{"compound": "anatase HfO2", "method": "DFT-PBEsol", "remark": "doubtful", "energy relative to the Pca21 phase [meV/atom]": 17.76}